DFT results

LuYAsSb [R3m] by r²SCAN+D3(BJ) -> density of states within about 0.2 eV of the Fermi level 0.117 states/eV per atom
Fe3S4 [R-3m], on the lattice of Bi3S4 by rVV10 -> density of states within about 0.2 eV of the Fermi level 0.822 states/eV per atom, spin polarisation near the Fermi level -41.65 %, elastic constant C11 33.17 GPa, elastic constant C12 40.73 GPa, elastic constant C13 -2.36 GPa, elastic constant C33 -0.99 GPa
Mo2Ru3Ni3 [P-6m2] by r²SCAN-L -> density of states within about 0.2 eV of the Fermi level 0.814 states/eV per atom
Mn2In3 [P4/m] by PBEsol (remark: not the ground state) -> density of states within about 0.2 eV of the Fermi level 0.601 states/eV per atom, spin polarisation near the Fermi level -28.57 %, shear modulus (Hill average) 32.88 GPa, Young's modulus (Hill average) 85.62 GPa, elastic constant C11 113.5 GPa, elastic constant C12 56.24 GPa
D022 NbPd3 [I4/mmm] by PBEsol -> density of states within about 0.2 eV of the Fermi level 0.467 states/eV per atom, mean Fermi velocity 4.570 10⁵ m/s
Cu2Zn3Ga3 [R32], on the lattice of Ag2Zn3Ga3 by LDA -> density of states within about 0.2 eV of the Fermi level 0.217 states/eV per atom
MgRuCo2C [P4/mmm], +3% biaxial strain in the (001) plane, other dimensions held by r2SCAN (remark: doubtful: the run may have ended in a false, metastable or unconverged electronic or spin state) -> density of states within about 0.2 eV of the Fermi level 0.816 states/eV per atom, spin polarisation near the Fermi level -57.89 %, largest spin moment on one atom 1.571 μB, orbital moment of the most magnetic element 0.056 μB, energy relative to the unstrained cell 37.82 meV/atom, mean in-plane stress, positive in tension 9.153 GPa
In4PSb3 [R3m] by r²SCAN-L -> density of states within about 0.2 eV of the Fermi level 0.043 states/eV per atom
Co2CuAl [P4/mmm] by r2SCAN -> density of states within about 0.2 eV of the Fermi level 0.466 states/eV per atom, mean Fermi velocity 3.895 10⁵ m/s, spin polarisation near the Fermi level -12.16 %, largest spin moment on one atom 1.314 μB
MgIn7 [Fm-3m] by r2SCAN (remark: doubtful) -> density of states within about 0.2 eV of the Fermi level 0.308 states/eV per atom
SbAl4PAs4 [Imm2], at 8 GPa by mBEEF -> density of states within about 0.2 eV of the Fermi level 0.281 states/eV per atom
SrZn3Ga [I4mm], +1.5% biaxial strain in the (110) plane by WC -> density of states within about 0.2 eV of the Fermi level 0.437 states/eV per atom, energy relative to the unstrained cell 3.351 meV/atom, mean in-plane stress, positive in tension 1.749 GPa
Fe2NiZnC [P4/mmm] by PBEsol -> density of states within about 0.2 eV of the Fermi level 0.809 states/eV per atom, spin polarisation near the Fermi level -31.85 %, shear modulus (Hill average) 96.04 GPa, Young's modulus (Hill average) 251.1 GPa, elastic constant C12 149.3 GPa, elastic constant C13 104.5 GPa
Ga3AlBSb5 [R3m], +3% biaxial strain in the (0001) plane by PBEsol -> density of states within about 0.2 eV of the Fermi level 0.061 states/eV per atom, energy relative to the unstrained cell 17.16 meV/atom, mean in-plane stress, positive in tension 3.288 GPa
Pd3Ge4 [C2/m] by r2SCAN -> density of states within about 0.2 eV of the Fermi level 0.325 states/eV per atom
Li2VF6 [P-31m] by LDA+U -> density of states within about 0.2 eV of the Fermi level 0.534 states/eV per atom, spin polarisation near the Fermi level 100 %, largest spin moment on one atom 1.060 μB
Y2Sc2O [P4/mmm], at 4 GPa by PBEsol -> density of states within about 0.2 eV of the Fermi level 1.016 states/eV per atom
SbSO [I4/mmm], at 2 GPa by r2SCAN -> density of states within about 0.2 eV of the Fermi level 0.069 states/eV per atom
KOsO3 [Pm-3m] by LDA (VWN) -> density of states within about 0.2 eV of the Fermi level 0.578 states/eV per atom
CoPt2Pd [P4/mmm] by vdW-DF -> density of states within about 0.2 eV of the Fermi level 1.044 states/eV per atom, mean Fermi velocity 3.871 10⁵ m/s, spin polarisation near the Fermi level -31.39 %, largest spin moment on one atom 1.937 μB
Ta7In [Cmmm], at 9 GPa by r2SCAN -> density of states within about 0.2 eV of the Fermi level 0.724 states/eV per atom
MoZn5 [P-62m] by HISS -> density of states within about 0.2 eV of the Fermi level 0.331 states/eV per atom
Bi2Te3-type indium(III) telluride, at 0.5 GPa by LDA -> density of states within about 0.2 eV of the Fermi level 0.309 states/eV per atom
PbSn2Cd2Te5 [I4mm] by r2SCAN -> density of states within about 0.2 eV of the Fermi level 0.118 states/eV per atom